Simulation summary

formula; case; method; remark; conduction band minimum below the vacuum level [eV]
SnPt4Se10; sheet, +2% biaxial strain in its plane; GGA-PBEsol; -; 4.5
Ge4SSeTe2; sheet, +0.8% biaxial strain in its plane; rev-vdW-DF2; -; 3.9
WTe2; sheet, +0.5% biaxial strain in its plane; HSEsol; doubtful: the step to a band edge, which was taken from another method's bands, may not hold here; 3.5
germanium monoselenide (GeSe); nanosheet, -2% in-plane uniaxial strain perpendicular to the shortest lattice vector; HSE06; -; 3.2
SnBiSbTe4; nanosheet, isotropic in-plane strain of +1.5%; GGA-PBEsol; -; 4.6
ordered MoTe1.5S0.5; nanosheet, isotropic in-plane strain of +1.2%; optB88-vdW; doubtful; 4.0
chromium(III) bromide (CrBr3); nanosheet; r2SCAN+rVV10; doubtful; 4.9
VSe2; sheet; GGA-PBE; -; 5.3
AsSb3Se3Te3; sheet; r²SCAN; doubtful; 4.7
Mo3SSe3Te2; nanosheet, isotropic in-plane strain of -0.5%; HSE06@PBE; doubtful; 3.4
ZrSe2; sheet; GGA-PBEsol; -; 5.2
ordered CdS0.5Se0.5; nanosheet; GGA-PBEsol; doubtful; 4.6
tin(II) sulfide (SnS); nanosheet; HSE03; -; 2.9
molybdenum(VI) oxide (MoO3); nanosheet, isotropic in-plane strain of +1%; GGA-PBE; -; 6.5
ordered WS1.5Se0.5; nanosheet, isotropic in-plane strain of +2%; rSCAN; doubtful; 4.5
GeBi2Te4; sheet; HSE06@PBE; doubtful; 4.0
BiI3; sheet; GGA-PBE; -; 4.0
ordered SnSe0.5S1.5; nanosheet; revPBE; -; 5.2
Ga4Te2SeS; sheet; LDA; -; 4.1
indium gallium telluride In5GaTe6; nanosheet; r2SCAN+rVV10; -; 3.8
CdBiSbTe4; nanosheet, same cell size and shape as MnBiSbTe4; HSE06; -; 4.1
PbFI; sheet, +1.5% biaxial strain in its plane; GGA-PBE; -; 4.4
calcium iodide (CaI2); nanosheet, same cell size and shape as PbI2; GGA-PBEsol; -; 2.9
InSe; sheet, +1.5% biaxial strain in its plane; MS2; -; 4.3
PtSSe; sheet, on the lattice of SnSSe; r²SCAN; doubtful; 5.1
ordered W0.5Mo0.5Se2; nanosheet, isotropic in-plane strain of +4.5%; revTPSS; -; 4.3
ordered WSe1.5Te0.5; nanosheet; GGA-PBE; doubtful; 3.4
SnSb2S2Te2; nanosheet, isotropic in-plane strain of +1%; GGA-PBEsol; doubtful; 4.3
SbNbC2; sheet, -1.2% uniaxial strain in its plane, at right angles to a shortest lattice vector; GGA-PBE; doubtful; 5.2
VS2; sheet, +2.4% biaxial strain in its plane; r²SCAN; doubtful; 5.7
MoSSe; nanosheet; LAK; doubtful; 4.7
bismuth(III) sulfide (Bi2S3); nanosheet; GGA-PBEsol; -; 5.4